Simulation summary

Formula	Case	Method	Remark	Result
reaction Cu(P(CH3)3)(Cp)* → Cu(Cp)* + P(CH3)3* on Al/Cu-terminated θ-CuAl2(101)	-	harmonic transition-state theory on rev-vdW-DF2	this method missed its lab check on barriers	log10 of the reverse rate constant in s⁻¹ at 300 °C, per site at unit coverages 1.8; log10 of the reaction probability per incident gas molecule at 300 °C 0.0
AlH₂(acac)* → AlH₂* + acac* on the Al-terminated NiAl(100) surface	acac: acetylacetonate	harmonic transition-state theory on optB88-vdW//rev-vdW-DF2	the same calculation in rev-vdW-DF2 missed its lab check on barriers	log10 of the reverse rate constant in s⁻¹ at 300 °C, per site at unit coverages 6.4; log10 of the reaction probability per incident gas molecule at 300 °C 0.0
decomposition of surface-bound N₂O to surface-bound NO and N on Rh(111) with 9.9 coadsorbed O atoms per nm²	simulation cell of 1.01 nm² in the surface plane	harmonic transition-state theory on rev-vdW-DF2	this method missed its lab check on clean surfaces' barriers; the layer rearranges into a higher form than its reference, and a lower one may exist; the barrier may be far too high, as the path may not begin at the reactant's lowest pose; the search may have missed a lower arrangement of the layer; the saddle is mainly another motion than the bond's breaking	log10 of the reverse rate constant in s⁻¹ at 300 °C, per site at unit coverages 3.3
HCHO* → HCO* + H* on EtCp-precovered Ru(0001) (1.9 EtCp/nm²)	simulation cell of 1.59 nm² in the surface plane	harmonic transition-state theory on r2SCAN+rVV10//rev-vdW-DF2	the same calculation in rev-vdW-DF2 missed its lab check on clean surfaces' barriers; an adsorbed state may be short-lived	log10 of the reverse rate constant in s⁻¹ at 300 °C, per site at unit coverages 8.8
reaction SiH₃CH₃* → CH₃* + SiH₃* on Si-terminated tetragonal MoSi₂(112) precovered with 4.0 N(CH₃)₂ per nm²	simulation cell of 1.24 nm² in the surface plane	harmonic transition-state theory on optB88-vdW//rev-vdW-DF2	the same calculation in rev-vdW-DF2 missed its lab check on clean surfaces' barriers; an adsorbed state may be short-lived; the barrier may be too low, as DFT didn't follow the whole path	log10 of the reverse rate constant in s⁻¹ at 300 °C, per site at unit coverages -3.4
surface reaction CNH_ads → CN_ads + H_ads on Ti₅Si₃(0001), Si/Ti termination	-	harmonic transition-state theory on optB88-vdW//rev-vdW-DF2	the same calculation in rev-vdW-DF2 missed its lab check on barriers; the program warned about an electronic state	log10 of the reverse rate constant in s⁻¹ at 300 °C, per site at unit coverages 4.0
elementary step H₂O(ad) → OH(ad) + H(ad) on acac-modified Ir(211) (ligand density 1.6 nm⁻²)	1.82 nm² cell, acac: acetylacetonate	harmonic transition-state theory on optB88-vdW//rev-vdW-DF2	the same calculation in rev-vdW-DF2 missed its lab check on clean surfaces' barriers; the layer has a lower arrangement that the search missed; counts from the reactant's rearranged layer; the top may be too high, as its layer is in a higher form than the reactant's; the search may have missed a lower arrangement of the layer	log10 of the reverse rate constant in s⁻¹ at 300 °C, per site at unit coverages 2.3
the reaction MoBr4* + Si* → MoBr3* + SiBr* on Si-terminated Mo5Si3(110)	-	harmonic transition-state theory on rev-vdW-DF2	this method missed its lab check on barriers; only an estimate, as no saddle converged	log10 of the reverse rate constant in s⁻¹ at 300 °C, per site at unit coverages -3.6
reaction Mo(cyclo[CCHCHCHCH])(Cp)* → Mo(Cp)* + cyclo[CCHCHCHCH]* on Mo/N-terminated β-Mo2N(001)	-	harmonic transition-state theory on r2SCAN+rVV10//rev-vdW-DF2	the same calculation in rev-vdW-DF2 missed its lab check on barriers; the saddle has no imaginary mode on a rigid slab; the barrier may be too low, as DFT didn't follow the whole path; the barrier may be far too high, as the path may not begin at the reactant's lowest pose	log10 of the reverse rate constant in s⁻¹ at 300 °C, per site at unit coverages 4.0
the reaction Al(C2H5)3F* → Al(C2H5)3* + F* on Al/Ru-terminated RuAl(110)	-	harmonic transition-state theory on r2SCAN+rVV10//rev-vdW-DF2	the same calculation in rev-vdW-DF2 missed its lab check on barriers; the slab's lower magnetic state isn't used	log10 of the reverse rate constant in s⁻¹ at 300 °C, per site at unit coverages 12.1
bromine loss from adsorbed SiBr₂I (SiBr₂I* → SiBrI* + Br*) on the Si/Ti-terminated C54-TiSi₂(131) slab with bulk axes a < b < c	-	harmonic transition-state theory on RPBE//rev-vdW-DF2	a bond is so stretched that an adsorbate may be little more than its pieces	log10 of the reverse rate constant in s⁻¹ at 300 °C, per site at unit coverages 1.0
the reaction SiH2I2* → SiHI2* + H* on Ru/Si-terminated CsCl-type RuSi(110) precovered with 2.1 tmm per nm²	0.97 nm² cell, tmm: trimethylenemethane	harmonic transition-state theory on r2SCAN+rVV10//rev-vdW-DF2	the same calculation in rev-vdW-DF2 missed its lab check on clean surfaces' barriers; the surface itself rearranges; the layer rearranges into a higher form than its reference, and a lower one may exist; the barrier may be too low, as DFT didn't follow the whole path	log10 of the reverse rate constant in s⁻¹ at 300 °C, per site at unit coverages 2.2; base-10 logarithm of the reaction probability per incident gas molecule at 300 °C, if not blocked by the layer 0.0
the reaction CCCHC(C)O* → CHCC* + CCO* on Al/Cu-terminated η2-CuAl(001) (axes b < c < a)	-	harmonic transition-state theory on RPBE//rev-vdW-DF2	a much lower path may exist	log10 of the reverse rate constant in s⁻¹ at 300 °C, per site at unit coverages 8.2
the reaction H2O2* → 2 OH* on Mo(110) precovered with 1.1 PhMe per nm²	1.75 nm² cell	harmonic transition-state theory on RPBE//rev-vdW-DF2	a lower path, on which other bonds change too, may exist; no saddle, as the path falls straight to the products; may be too fast, as any rise to the separated fragments isn't counted; a reactant or product has no intact minimum	log10 of the reverse rate constant in s⁻¹ at 300 °C, per site at unit coverages -26.8
COH* decomposition to OH* + C* on Si-terminated HfSi (210) (axes ordered b < c < a)	-	harmonic transition-state theory on RPBE//rev-vdW-DF2	the surface itself rearranges	log10 of the reverse rate constant in s⁻¹ at 300 °C, per site at unit coverages -2.0
N loss from HCN* to give CH* and N* on the Si-terminated (10-12) facet of TaSi₂ already carrying 7.9 Si adatoms per nm²	simulation cell of 1.53 nm² in the surface plane	harmonic transition-state theory on RPBE//rev-vdW-DF2	the surface itself rearranges	log10 of the reverse rate constant in s⁻¹ at 300 °C, per site at unit coverages -4.3
bimolecular surface reaction of Al(CH₃)₃ and WOF₄ adsorbates to Al(CH₃)₃F and WOF₃ adsorbates on the (110) face of tungsten	-	harmonic transition-state theory on r2SCAN+rVV10//rev-vdW-DF2	the same calculation in rev-vdW-DF2 missed its lab check on barriers; a pose with a barely broken bond is lower; further bonds break past the saddle	log10 of the reverse rate constant in s⁻¹ at 300 °C, per site at unit coverages 4.7
N(CH₃)₂ detachment step on Al–Co-terminated CoAl(110) (AlCp(N(CH₃)₂)2* → AlCp(N(CH₃)₂)* + N(CH₃)₂*)	-	harmonic transition-state theory on r2SCAN+rVV10//rev-vdW-DF2	the same calculation in rev-vdW-DF2 missed its lab check on barriers; an adsorbate's ring lies on the surface, and has nearly left its metal; the slab's lower magnetic state isn't used	log10 of the reverse rate constant in s⁻¹ at 300 °C, per site at unit coverages 5.5
reaction Ta(N(CH3)2)2* → Ta(N(CH3)2)* + N(CH3)2* on Al-terminated Al3Ta(110) precovered with 17.2 Al per nm²	simulation cell of 1.4 nm² in the surface plane	harmonic transition-state theory on optB88-vdW//rev-vdW-DF2	the same calculation in rev-vdW-DF2 missed its lab check on clean surfaces' barriers; the surface itself rearranges; an adsorbed state may be short-lived; a lower path, on which other bonds change too, may exist	log10 of the reverse rate constant in s⁻¹ at 300 °C, per site at unit coverages 3.7
reaction Br2* → 2 Br* on Al-terminated γ-TiAl(110)	-	harmonic transition-state theory on rev-vdW-DF2	this method missed its lab check on barriers; no saddle, as the path falls straight to the products; a reactant or product has no intact minimum	log10 of the reverse rate constant in s⁻¹ at 300 °C, per site at unit coverages -6.9
the reaction SiH4* → SiH3* + H* on Co/Si-terminated CoSi(100) precovered with 0.6 iPr-dad per nm²	1.56 nm² cell, iPr-dad: 1,4-diisopropyl-1,4-diazabutadiene	harmonic transition-state theory on optB88-vdW//rev-vdW-DF2	the same calculation in rev-vdW-DF2 missed its lab check on clean surfaces' barriers; the saddle has no imaginary mode on a rigid slab; the saddle is mainly another motion than the bond's breaking	log10 of the reverse rate constant in s⁻¹ at 300 °C, per site at unit coverages 7.7; base-10 logarithm of the reaction probability per incident gas molecule at 300 °C, if not blocked by the layer 0.0
the reaction AlH(CH3)2* → Al(CH3)2* + H* on Al/Sc-terminated Al3Sc(111) precovered with 10.3 Sc per nm²	1.16 nm² cell	harmonic transition-state theory on RPBE//rev-vdW-DF2	the program warned about an electronic state	log10 of the reverse rate constant in s⁻¹ at 300 °C, per site at unit coverages 6.4
bond scission in adsorbed CHCHCHCHCCHCH yielding CHCHCCHCHCHC* + H* on the Ni/Si termination of NiSi(010) (Miller indices for b < a < c)	-	harmonic transition-state theory on optB88-vdW//rev-vdW-DF2	the same calculation in rev-vdW-DF2 missed its lab check on barriers; the surface itself rearranges	log10 of the reverse rate constant in s⁻¹ at 300 °C, per site at unit coverages -1.0
Si₂H₆* dissociation to SiH₃SiH₂* + H* on the (111) face of Si-terminated CoSi₂ carrying 3.6 CO per nm²	simulation cell of 1.12 nm² in the surface plane	harmonic transition-state theory on r2SCAN+rVV10//rev-vdW-DF2	the same calculation in rev-vdW-DF2 missed its lab check on clean surfaces' barriers; an adsorbed state may be short-lived	log10 of the reverse rate constant in s⁻¹ at 300 °C, per site at unit coverages 2.6